La3NS3 (space group Pnma, #62) | r²SCAN | G-modulus: 29 GPa | modulus of elasticity in tension: 74 GPa
GaAl2P3(1 0 1) (space group Cc, #9) | r2SCAN+rVV10 | surface energy: 1.1 J/m²
V2SiO4 (space group Fd-3m, #227) | r2SCAN+U | maximum atomic magnetic moment μ_max: 2.14 μ_B | spontaneous magnetization: 0.00 T | magnetic energy difference ΔE = E_other − EFM (lowest-energy other order): -350 meV per magnetic atom
Sc3IrAl3Si2 (space group P-62m) | GGA-PBEsol | magnetic moment: 0.0 μB/atom
BaNiS2 (space group P4/nmm, #129) | r2SCAN+rVV10 | ρ: 4.93 g/cm^3 | energy above the lowest-energy combination of other phases: 18 meV/atom | atomization energy per atom: 4.78 eV per atom | electronic density of states at the Fermi level N(EF): 0.26 per eV per atom; vs experiment: density 4.93 g/cm³ (tetragonal, single crystal, from cell volume, X-ray)
Zn3AlO4 (space group I-42m, #121) | r²SCAN | ρ: 5.05 g/cm^3 | energy above the lowest-energy combination of other phases: 198 meV/atom | atomization energy per atom: 4.29 eV per atom | electronic density of states at the Fermi level N(EF): 0.10 per eV per atom
Fe21Al2B6 (space group Fm-3m), (111) surface | r²SCAN | work function φ: 4.1 eV
DyRuB2 (space group Pnma) | r2SCAN with the coupling to phonons | r2SCAN Sommerfeld coefficient: 13.79 mJ/(mol K²)
Zn5Te4S (space group I-4), temperature: 600, bands: hse06, carriers: electrons, doping: 19 | AMSET without the carriers' screening of phonons (r2SCAN's bands fitted to HSE06's, with spin-orbit coupling) | electron mobility at 600 K (AMSET): 208 cm² V⁻¹ s⁻¹ | AMSET electron mobility along the second-best axis at 600 K: 209 cm² V⁻¹ s⁻¹ | fraction of electron scattering due to polar phonons in the pure crystal at 600 K: 94 % | polar optical phonon scattering rate of electrons in the pure crystal at 600 K: 53.0 per ps | electron mobility at n = 10¹⁹ cm⁻³ and 600 K (AMSET): 142 cm² V⁻¹ s⁻¹ | n-type electrical conductivity from AMSET at a carrier density of 10¹⁹ cm⁻³ and T = 600 K: 228 S/cm
Na2MgGeTe4 (space group I-42m, #121) | Boltzmann equation in r2SCAN+rVV10 | average relative linewidth ⟨Γ/ω⟩ at room temperature from the r2SCAN phonon Boltzmann equation: 9.65 %
Pd5Ag2Sn (space group I4/mmm, #139) | r²SCAN | photon-energy span of the hyperbolic band: 0.00 eV | C*ab: 4.8 | lightness in CIE L*a*b* colour space: 83 | CIE a*: 0.00 | CIELAB b*: 5 | plasma energy (minimum over polarisation directions): 3.30 eV
fluorite CeO2 | harmonic phonons in HSE06 (as a correction to r2SCAN's) | HSE06 mean phonon frequency ⟨ω⟩: 306 cm-1 | zero-point vibrational energy calculated with HSE06: 57.0 meV/atom | minimum HSE06 phonon frequency at q-points that double the primitive cell (imaginary shown as negative): 115.2 cm-1 | phonon ω_max (HSE06): 611 cm-1
cristobalite-type BPO4 | G0W0 with the Bethe-Salpeter equation (from r2SCAN) | lowest G₀W₀-BSE excitation energy at Q = 0: 10.37 eV | computed electron–hole binding energy counted in the optical gap E_opt: 1.32 eV
KGe3As3 (space group Pnma, #62) | r2SCAN+rVV10 | magnetic moment: 0.0 μB/atom
rhombohedral Al4C3 | HSE | computed minimum direct band gap: 2.90 eV | ρ: 2.99 g/cm^3 | energy above the lowest-energy combination of other phases: -177 meV/atom; vs experiment: density 2.99 g/cm³ (hexagonal)
Ti3VC4 (space group Cmmm) | r²SCAN | G-modulus: 207 GPa | modulus of elasticity in tension: 498 GPa